Calculated properties

With r²SCAN, we obtain for Sc-substituted GaAs (F-43m, Ga-site dopant fraction 6.25%, dopant concentration 1.4×10²¹ cm⁻³) (neutral dopants in a periodic supercell, undoped r2SCAN lattice parameters, without SOC) (remark: not checked against measurements) a mean energy of the Sc d level in the conduction band (above the valence band edge) of 2.48 eV, a bottom of the Sc d level in the conduction band (above the valence band edge) of 1.60 eV, a top of the Sc d level in the conduction band (above the valence band edge) of 4.24 eV, a filling of the Sc d level in the conduction band of 0.0 % and a share on Sc of the Sc d level in the conduction band of 46 %.